Computed values

Within r2SCAN, Ir2Nb2Mg (space group P4/mbm, tetragonal) is found to have an absorption cross section per unit volume of a small sphere in water from 400 to 700 nm of 11 μm²/μm³ and an absorption cross section per unit volume of a small sphere in water from 700 to 1350 nm of 4.0 μm²/μm³.

CaLa2GeN (space group P4/mmm) was studied in r2SCAN, where its absorption cross section per unit volume of a small sphere in water from 400 to 700 nm equals 13 μm²/μm³ and its absorption cross section per unit volume of a small sphere in water from 700 to 1350 nm equals 9.0 μm²/μm³.

YIrBi (space group F-43m) was studied in r2SCAN+rVV10, where its absorption cross section per unit volume of a small sphere in water from 400 to 700 nm equals 13 μm²/μm³ and its absorption cross section per unit volume of a small sphere in water from 700 to 1350 nm equals 12 μm²/μm³.

Within r2SCAN, Al12Zn7Ag (space group R-3, rhombohedral) is found to have an absorption cross section per unit volume of a small sphere in water from 400 to 700 nm of 3.1 μm²/μm³ and an absorption cross section per unit volume of a small sphere in water from 700 to 1350 nm of 0.75 μm²/μm³.

B2 ZnSm was studied in r2SCAN, where its absorption cross section per unit volume of a small sphere in water from 400 to 700 nm equals 16 μm²/μm³ and its absorption cross section per unit volume of a small sphere in water from 700 to 1350 nm equals 5.1 μm²/μm³.

Within r2SCAN, Zn2Pd3Sc2 (space group C2/m, monoclinic) is found to have an absorption cross section per unit volume of a small sphere in water from 400 to 700 nm of 24 μm²/μm³ and an absorption cross section per unit volume of a small sphere in water from 700 to 1350 nm of 5.8 μm²/μm³.

Cu3PtY4 (space group Pmm2, orthorhombic) was studied in r2SCAN, where its absorption cross section per unit volume of a small sphere in water from 400 to 700 nm equals 27 μm²/μm³ and its absorption cross section per unit volume of a small sphere in water from 700 to 1350 nm equals 5.6 μm²/μm³.

Sn3InPd4Sr2 (space group P-4m2, tetragonal) was studied in r2SCAN, where its absorption cross section per unit volume of a small sphere in water from 400 to 700 nm equals 38 μm²/μm³ and its absorption cross section per unit volume of a small sphere in water from 700 to 1350 nm equals 4.9 μm²/μm³.

Within r2SCAN, ZnPt2RhMg2Y3 (space group Amm2, orthorhombic) is found to have an absorption cross section per unit volume of a small sphere in water from 400 to 700 nm of 21 μm²/μm³ and an absorption cross section per unit volume of a small sphere in water from 700 to 1350 nm of 5.5 μm²/μm³.

Within r2SCAN, PdTi3O (space group Pm-3m, cubic) is found to have an absorption cross section per unit volume of a small sphere in water from 400 to 700 nm of 16 μm²/μm³ and an absorption cross section per unit volume of a small sphere in water from 700 to 1350 nm of 4.8 μm²/μm³.

Ni2GeP (space group Pbcm) was studied in r2SCAN, where its absorption cross section per unit volume of a small sphere in water from 400 to 700 nm equals 21 μm²/μm³ and its absorption cross section per unit volume of a small sphere in water from 700 to 1350 nm equals 5.8 μm²/μm³.

Within r2SCAN, Al2CuTi3N (space group Fd-3m, cubic) is found to have an absorption cross section per unit volume of a small sphere in water from 400 to 700 nm of 15 μm²/μm³ and an absorption cross section per unit volume of a small sphere in water from 700 to 1350 nm of 4.8 μm²/μm³.

Within r2SCAN, GaPt4Sc2Si (space group Amm2, orthorhombic) is found to have an absorption cross section per unit volume of a small sphere in water from 400 to 700 nm of 12 μm²/μm³ and an absorption cross section per unit volume of a small sphere in water from 700 to 1350 nm of 5.0 μm²/μm³.

Within r2SCAN, Ta4W3 (space group I4/mmm) is found to have an absorption cross section per unit volume of a small sphere in water from 400 to 700 nm of 12 μm²/μm³ and an absorption cross section per unit volume of a small sphere in water from 700 to 1350 nm of 5.5 μm²/μm³.

CaMg2Au2Ga2 (space group R-3m) was studied in r2SCAN, where its absorption cross section per unit volume of a small sphere in water from 400 to 700 nm equals 28 μm²/μm³ and its absorption cross section per unit volume of a small sphere in water from 700 to 1350 nm equals 5.3 μm²/μm³.

Ni2Co (space group I4/mmm, tetragonal) was studied in r2SCAN, where its absorption cross section per unit volume of a small sphere in water from 400 to 700 nm equals 13 μm²/μm³ and its absorption cross section per unit volume of a small sphere in water from 700 to 1350 nm equals 3.7 μm²/μm³.

Within r2SCAN+rVV10, InZnSr2N (space group P21/m, monoclinic) is found to have an absorption cross section per unit volume of a small sphere in water from 400 to 700 nm of 28 μm²/μm³ and an absorption cross section per unit volume of a small sphere in water from 700 to 1350 nm of 8.4 μm²/μm³.

Pt6RhSc (space group P4/mmm, tetragonal) was studied in r2SCAN, where its absorption cross section per unit volume of a small sphere in water from 400 to 700 nm equals 11 μm²/μm³ and its absorption cross section per unit volume of a small sphere in water from 700 to 1350 nm equals 3.8 μm²/μm³.

Cr3GeN (space group P-421m, tetragonal) was studied in r2SCAN, where its absorption cross section per unit volume of a small sphere in water from 400 to 700 nm equals 14 μm²/μm³ and its absorption cross section per unit volume of a small sphere in water from 700 to 1350 nm equals 5.7 μm²/μm³.

Within r2SCAN, In6Mg6Sr (space group Immm, orthorhombic) is found to have an absorption cross section per unit volume of a small sphere in water from 400 to 700 nm of 8.9 μm²/μm³ and an absorption cross section per unit volume of a small sphere in water from 700 to 1350 nm of 2.9 μm²/μm³.

Within r2SCAN, Al6NiLa2Si4 (space group R-3m, rhombohedral) is found to have an absorption cross section per unit volume of a small sphere in water from 400 to 700 nm of 11 μm²/μm³ and an absorption cross section per unit volume of a small sphere in water from 700 to 1350 nm of 5.3 μm²/μm³.

Hf3CPN (space group P-3m1, trigonal) was studied in r2SCAN, where its absorption cross section per unit volume of a small sphere in water from 400 to 700 nm equals 22 μm²/μm³ and its absorption cross section per unit volume of a small sphere in water from 700 to 1350 nm equals 4.4 μm²/μm³.

Within r2SCAN, Y2Cu3GaAl4 (space group P-4m2) is found to have an absorption cross section per unit volume of a small sphere in water from 400 to 700 nm of 15 μm²/μm³ and an absorption cross section per unit volume of a small sphere in water from 700 to 1350 nm of 7.4 μm²/μm³.

Within r2SCAN, Fe5Co3 (space group Pmmm) is found to have an absorption cross section per unit volume of a small sphere in water from 400 to 700 nm of 13 μm²/μm³ and an absorption cross section per unit volume of a small sphere in water from 700 to 1350 nm of 5.7 μm²/μm³.

Within r2SCAN, BaYbZn2Sn2 (space group P-3m1) is found to have an absorption cross section per unit volume of a small sphere in water from 400 to 700 nm of 15 μm²/μm³ and an absorption cross section per unit volume of a small sphere in water from 700 to 1350 nm of 5.2 μm²/μm³.

Bi2CuLa (space group P4/nmm, tetragonal) was studied in r2SCAN+rVV10, where its absorption cross section per unit volume of a small sphere in water from 400 to 700 nm equals 13 μm²/μm³ and its absorption cross section per unit volume of a small sphere in water from 700 to 1350 nm equals 6.6 μm²/μm³.

Within r2SCAN+rVV10, TiSe2 (space group P63mc, hexagonal) is found to have an absorption cross section per unit volume of a small sphere in water from 400 to 700 nm of 15 μm²/μm³ and an absorption cross section per unit volume of a small sphere in water from 700 to 1350 nm of 3.5 μm²/μm³.

Within r2SCAN, Pt7Zn3 (space group C2/m) is found to have an absorption cross section per unit volume of a small sphere in water from 400 to 700 nm of 13 μm²/μm³ and an absorption cross section per unit volume of a small sphere in water from 700 to 1350 nm of 3.8 μm²/μm³.

Within r2SCAN, Ni2Sc3Si4 (space group C2/m, monoclinic) is found to have an absorption cross section per unit volume of a small sphere in water from 400 to 700 nm of 15 μm²/μm³ and an absorption cross section per unit volume of a small sphere in water from 700 to 1350 nm of 5.7 μm²/μm³.

AlZn2Te4 (space group P-42m, tetragonal) was studied in r2SCAN+rVV10, where its absorption cross section per unit volume of a small sphere in water from 400 to 700 nm equals 1.6 μm²/μm³ and its absorption cross section per unit volume of a small sphere in water from 700 to 1350 nm equals 17 μm²/μm³.

Pt2BaSb2 (space group C2/m, monoclinic) was studied in r2SCAN, where its absorption cross section per unit volume of a small sphere in water from 400 to 700 nm equals 23 μm²/μm³ and its absorption cross section per unit volume of a small sphere in water from 700 to 1350 nm equals 7.3 μm²/μm³.

Within r2SCAN, NiNbTi (space group Fmmm, orthorhombic) is found to have an absorption cross section per unit volume of a small sphere in water from 400 to 700 nm of 12 μm²/μm³ and an absorption cross section per unit volume of a small sphere in water from 700 to 1350 nm of 3.3 μm²/μm³.